DFT results

1. ordered Ga0.5Al0.5BP2(010) (Cm, monoclinic), 5.2 Å film: r²SCAN WF 5.54 eV
2. V2AlC(11-20) (R3m, rhombohedral), 7.2 Å film: GGA-PBEsol electronic density of states near the Fermi level (within about 0.2 eV) 0.753 states/eV per atom
3. Ca3Mg7Ag4 (C2/m), Zn substituting for Mg (site 4 of 4), 1 in 21: r²SCAN electronic density of states near the Fermi level (within about 0.4 eV) 0.494 states/eV per atom
4. GeSiCSn (Pmm2, orthorhombic), carbon-site nitrogen (N(C)) (next to 4 Sn), 1 in 8: AM05 electronic density of states near the Fermi level (within about 0.4 eV) 0.214 states/eV per atom
5. Zr5TiZn6 (Cmmm, orthorhombic), neutral missing zinc atom (v(Zn)) (next to 1 Ti, 6 Zn and 7 Zr), 36-atom cell, from the pure elements: PET-OMat-S (machine-learned potential) formation energy E_f 1.60 eV
6. CaLaSi2 (Cmcm), (001) surface, 9.8 Å film: r2SCAN+D3(BJ) electronic density of states near the Fermi level (within about 0.2 eV) 0.498 states/eV per atom
7. PdF4 (I41md, tetragonal), palladium-site silver (Ag(Pd)), 1 in 8: r²SCAN substitution energy E_sub 2.38 eV
8. Ag3Cu7(110) (Pmmm, orthorhombic), 8.1 Å film: r²SCAN average distance from each atom to its closest neighbor 2.505 Å, shortest interatomic distance d_min 2.394 Å
9. CaAg2GaS4 (I-42m, tetragonal): GGA-PBEsol bulk modulus K 62 GPa
10. SrAu2AlSn (P4/nmm, tetragonal): r²SCAN density 9.013 g/cm^3, average distance from each atom to its closest neighbor 2.785 Å, average bond length from Sr to its 17 closest atoms 3.547 Å
11. AgInSe2O8 (C2/m, monoclinic): GAM electron band mass 0.42 m0
12. Ta4Mn6NiAu (P-3m1, trigonal): r²SCAN density 13.57 g/cm^3, average distance from each atom to its closest neighbor 2.470 Å, length of lattice vector a 4.750 Å, unit-cell parameter c 8.195 Å, average bond length from Au to its 12 closest atoms 2.689 Å, average bond length from Ni to its 12 closest atoms 2.625 Å
13. Fe3Ni5 (Cmmm, orthorhombic): HSE magnetic moment 1.70 Bohr magnetons per atom
14. Rb4OBr2(100) (I4/mmm, tetragonal), 5.4 Å film: HSE calculated min. direct gap 1.894 eV
15. Pb4SSe2Te (R3m), (11-20) surface, 6.5 Å film: HSE03 calculated min. direct gap 1.193 eV
16. SrScPd2Al(100) (I-4m2, tetragonal), 8.5 Å film: LDA (remark: doubtful: it includes the strain energy of another functional's geometry) E_surf 1.19 J m⁻²